Simulation summary

Formula; Symmetry; Method; Shear modulus [GPa]; Young's modulus [GPa]; Poisson ratio; Density [g/cm³]; Hydrostatic bulk modulus [GPa]; Universal anisotropy index
Pd6CuSn2; P4_2/mnm; r²SCAN; 40.9; 113; 0.39; 11.1; 164; 1.0
Mg4Mo2O9; C2/c; r2SCAN+U; 72.4; 188; 0.30; 4.51; 155; 0.36
Y4Ag2In5; P2/m; r²SCAN; 30.0; 77.7; 0.30; 6.92; 61.2; 0.96
La3Ag3Al8; Immm; r²SCAN; 51.4; 126; 0.23; 5.39; 77.7; 0.55